Calculations on a neutral Cu antisite on the As site (Cu_As) in calcium copper arsenide CaCu6As2 (#123) (vs. pure elements, 36 atoms/cell) with MACE-MPA-0 (machine-learned potential) yield a formation energy E_f of 0.80 eV.